Simulation summary

- Sc2Ni2Ga (Immm), on the lattice of Sc2Ni2Si: DFT (r2SCAN) lowest optical phonon at the zone centre (negative if imaginary) 110.3 cm⁻¹
- Cu₅NiSn₂ (I4/mmm, No. 139): PET-OMat-S (machine-learned potential) volume 14.2 Å³/atom
- ordered Hg₀.₅Mg₀.₅S₀.₇₅Se₀.₂₅ (Pmm2, No. 25): PET-MAD-S 1.6 (machine-learned potential) (remark: without LO-TO splitting) top optical phonon 357 cm-1
- ordered Hg₀.₂₅Cd₀.₇₅Se (P4̄3m, No. 215): DFT-PBEsol energy of formation -0.48 eV/atom
- ordered Mg₁.₅Zn₀.₅SnO₄ (R3̄m, No. 166): HLE17 (remark: doubtful) hole mass (harmonic mean over directions) 1.894 m_e
- chalcopyrite CdGeAs₂ (I4̄2d, No. 122), -1.5% [110] uniaxial strain: SCAN energy relative to the unstrained cell 1.370 meV/atom, uniaxial stress, positive in tension -1.128 GPa
- SrZnC₂O₆ (R3̄, No. 148): DFT (r2SCAN) lowest optical phonon at the zone centre (negative if imaginary) 79.06 cm⁻¹, mean electronic relative permittivity 2.844, long-wavelength refractive index (mean over directions) 1.687, birefringence (extraordinary less ordinary index) -0.193
- ordered Mg₀.₇₅Zn₀.₂₅O (I4̄2m, No. 121): hybrid DFT (HSE06) computed band gap 4.37 eV
- AuAl (P6̄m2, No. 187): PET-OMat-S (machine-learned potential) (remark: without LO-TO splitting) top optical phonon 223 cm-1
- AgAsSe (Pnma, No. 62): DFT-PBEsol energy of formation -0.02 eV/atom
- Ag2CdSnS4 (I-42m): DFT (LDA) (remark: doubtful: it includes the strain energy of another functional's geometry) energy of formation -0.37 eV/atom; vs experimental value: Ag2CdSnS4 (phase not stated): formation enthalpy -383.3 kJ/mol (298 K)
- Sc₄Al₃N₇ (R3m, No. 160): r2SCAN+rVV10 computed band gap 0.67 eV
- MAX-phase Hf₂SnN: SevenNet-0 (machine-learned potential) volume 16.9 Å³/atom
- GaAl4N2Sb3 (I-4m2): DFT (r2SCAN) energy of formation -0.23 eV/atom
- GdTmIn (P63/mmc): HISS density of states within about 0.4 eV of the Fermi level 0.276 states/eV per atom, spin polarisation near the Fermi level -5.22 %, largest spin moment on one atom 7.087 μB
- Nb₃Ni (Pm3̄n, No. 223): DFT-PBEsol Poisson's ratio (Hill average) 0.312, longitudinal speed of sound in a polycrystal 5.940 km/s, transverse speed of sound in a polycrystal 3.103 km/s, elastic Debye temperature 410.8 K